Within PBEsol, a neutral Si interstitial in Y8Si3PTe4 (R-3m) (32-atom cell) is found to have an electronic DOS in a window of about ±0.4 eV centered on the Fermi energy of 0.305 states/eV per atom.

Within optB88-vdW, a neutral vacancy on the hafnium sublattice (VHf) in GaHfS (P4/nmm, tetragonal) (calculated in a cell of 24 atoms) is found to have an electronic DOS in a window of about ±0.4 eV centered on the Fermi energy of 0.469 states/eV per atom.

Neutral antisite platinum on the ruthenium sublattice (PtRu) in Pt6RhRu (P4/mmm, tetragonal) (calculated in a cell of 32 atoms) was studied in r2SCAN, where its electronic DOS in a window of about ±0.4 eV centered on the Fermi energy equals 1.447 states/eV per atom.

Within r2SCAN, a gallium substitutional on platinum (GaPt) (next to 8 Al and 4 Pt) in Al2Pt3Mn (P4/mmm, tetragonal) (1 in every 12 substituted) is found to have an electronic DOS in a window of about ±0.4 eV centered on the Fermi energy of 0.286 states/eV per atom, a total spin moment m_s of the cell of 0.000 μ_B and a maximum local spin moment of 4.207 μ_B.

Within r2SCAN, a neutral Ag-on-Pt antisite (next to 12 Pt) in Pt7Ag (Fm-3m) (32-atom cell) is found to have an electronic DOS in a window of about ±0.4 eV centered on the Fermi energy of 1.073 states/eV per atom.

Pd2BaPSb (Fmmm, orthorhombic) was studied in LDA, where its electronic DOS in a window of about ±0.4 eV centered on the Fermi energy equals 0.449 states/eV per atom.

A neutral Ge vacancy (site 2 of 7) in Ge7Si4C3 (R3m) (42-atom cell) was studied in PBEsol, where its electronic DOS in a window of about ±0.4 eV centered on the Fermi energy equals 0.157 states/eV per atom.

Within HSE06, an indium substitutional on magnesium (InMg) in Ga2Mg (I4/mmm, tetragonal) (1 in every 9 substituted) is found to have an electronic DOS in a window of about ±0.4 eV centered on the Fermi energy of 0.357 states/eV per atom.

A nickel substitutional on copper (NiCu) in CuPd2As (Fm-3m, cubic) (1 in every 8 substituted) was studied in r2SCAN, where its electronic DOS in a window of about ±0.4 eV centered on the Fermi energy equals 0.427 states/eV per atom.

Cr5V3 (Cmmm, orthorhombic) was studied in PBEsol, where its electronic DOS in a window of about ±0.4 eV centered on the Fermi energy equals 0.748 states/eV per atom.

Within r2SCAN, Ru substituting for Co (next to 6 Co, 2 Pd and 4 Pt) in Co5Pt2Pd (I4/mmm) (1 in 20) is found to have an electronic DOS in a window of about ±0.4 eV centered on the Fermi energy of 0.812 states/eV per atom, a spin polarization near E_F of -62.53 % and a maximum local spin moment of 2.192 μ_B.

Sc3As2 (Pnma, orthorhombic) was studied in r2SCAN+D3(BJ), where its electronic DOS in a window of about ±0.4 eV centered on the Fermi energy equals 0.724 states/eV per atom.